hydroxylated (101) face of α-cristobalite (SiO2) bearing 4.9 Q³ silanols per nm², etch step (*O)3Hf(OH) + HCl(g) → (*O)3HfCl + H2O(g) (HCl replacing OH; Hf in place of the reacting Si atom), supercell cross-section 1.63 nm² / r2SCAN+rVV10 (remark: this method missed its lab check on barriers; a higher saddle may lie on the way; the saddle covers only a later part of the step) / activation energy E_a referenced to the path's starting point: 0.62 eV / ΔE_TS vs. isolated reactants: -0.91 eV / overall reaction barrier, taken as the greatest climb from any state to a later one on the energy profile including desorption: 1.16 eV
fluorine-passivated germanium (111) surface, reaction H2(g) + F* → H* + HF(g) (exchange with a surface group; the two bonds swap partners) at a surface Ge atom, periodic surface cell, 1.25 nm² / HSE06-D3(BJ)//r2SCAN+rVV10 with a CCSD(T) cluster correction (remark: not checked against measurements) / energy barrier measured from the adsorbed state: 1.89 eV / energy of the transition state above the separated reactants: 1.84 eV
Si0.5Ge0.5(100)-2×1 capped with one H per dimer atom, etch step (*Si)GeF3 + HF(g) + H2O(g) → *SiH + GeF4(g) + H2O(g) (HF breaking the last Ge-Si back bond, with H2O as the proton's relay; once the site has reacted with 2 HF), reactant-state bonds at one Ge centre: r(Ge–F) = 1.72/1.74/1.74 Å, r(Ge–Si) = 2.39 Å, cell area = 1.22 nm² / RPBE//r2SCAN+rVV10 (remark: r2SCAN+rVV10 missed its lab check on barriers; one random arrangement of the alloy) / energy barrier from the adsorbed state: 2.43 eV / ΔE_TS (relative to the separated reactants): 2.16 eV / backward barrier from the adsorbed product state: 1.00 eV
Si(100)-(2×1), with one H on each dimer atom, reaction Hf(MeCp)2Me(OMe) → Hf(MeCp)2(OMe)* + Me* (opening one of the surface's Si-Si bonds; Hf(MeCp)2Me(OMe) = methoxo(methyl)bis(methylcyclopentadienyl)hafnium), 1.18 nm² cell / r2SCAN+rVV10 (remark: this method missed its lab check on barriers; from a constrained structure, not a true saddle) / reaction barrier from the adsorbed state: 1.38 eV / saddle-point energy relative to the isolated reactants: 0.70 eV
amorphous HfO2 film surface with an areal OH density of 6.7/nm², reaction [C5H7O2]* + Hf(OtBu)4 → OtBu* + [C5H7O2]Hf(OtBu)3* (Hf(OtBu)4 = tetrakis(tert-butoxo)hafnium) at a full inhibitor layer of acetylacetone (enol) (bound by Hacac + OH* → C5H7O2* + H2O; 3.3 per nm²), less one molecule per cell,, simulation cell cross-section 1.19 nm² / ωB97M-V//r2SCAN+rVV10 (remark: not checked against measurements; an unconfirmed saddle; crowded by its periodic images; one patch of a glass that a learned potential made) / reaction barrier from the adsorbed state: 1.86 eV
uncovered Rh(111) surface, reaction F* + H* → HF (ligand's removal by adsorbed hydrogen; following HF → F* + H*), periodic surface cell, 0.99 nm² / r2SCAN+rVV10 (remark: not checked against measurements; r2SCAN+rVV10's magnetism here may be an artefact) / activation energy barrier (E_a): 0.96 eV / backward barrier from the adsorbed products: 0.55 eV
bare Mo(110), reaction SiMe2(nBu)(NMe2) → SiMe2(nBu)* + NMe2* (SiMe2(nBu)(NMe2) = butyl(dimethylamino)dimethylsilane), 1.12 nm² cell / RPBE//r2SCAN+rVV10 (remark: r2SCAN+rVV10 missed its lab check on barriers; crowded by its periodic images) / reaction barrier from the adsorbed state: 0.88 eV / saddle-point energy relative to the isolated reactants: 1.61 eV
TiN (100), bare, reaction TiCl4 → TiCl3* + Cl*, simulation cell cross-section 1.16 nm² / rev-vdW-DF2//r2SCAN+rVV10 (remark: r2SCAN+rVV10 missed its lab check on barriers; a structure isn't fully relaxed; the path was followed in a higher electronic state) / reaction barrier from the adsorbed state: 1.23 eV / saddle-point energy relative to the isolated reactants: -2.61 eV
4H-SiC(0001), with one H on each top Si atom, etch step (*C)2SiF2 + HF(g) → (*C)SiF3 + *CH (HF breaking the Si-C back bond; once the site has reacted with 1 HF), 0.98 nm² cell / HSE06-D3(BJ)//r2SCAN+rVV10 (remark: r2SCAN+rVV10 missed its lab check on barriers; on the hexagonally stacked one of this polytype's two terraces) / activation energy E_a with respect to the adsorbed reactant state: 2.20 eV / ΔE_TS vs. isolated reactants: 2.00 eV